Computed values

Within vdW-DF3-opt2, Ag2Ga2SeSTe2 (C2) is found to have an E_mix (ref. AgGaSeTe and AgGaSTe, both I212121) of -2.404 meV atom⁻¹.